First-principles data

HSE06 run on orthorhombic MnFe₃B₄ (space group Pmm2) finished: density of states within about 0.2 eV of the Fermi level = 0.213 states/eV per atom, spin polarisation near the Fermi level = -39.59 %, largest spin moment on one atom = 2.830 μB
MN15-L run on tetragonal TiIr (space group P4/mmm), ε_[110] = +0.8%, uniaxial finished: density of states within about 0.2 eV of the Fermi level = 0.920 states/eV per atom, mean Fermi velocity = 4.407 10⁵ m/s
LDA run on Pd8Te (space group I4/mmm), +2.25% uniaxial strain along [110] finished: density of states within about 0.2 eV of the Fermi level = 1.076 states/eV per atom
HSE03 run on tetragonal Hf₃Ge₂ (space group P4/mbm), P = 7.5 GPa finished: density of states within about 0.2 eV of the Fermi level = 0.535 states/eV per atom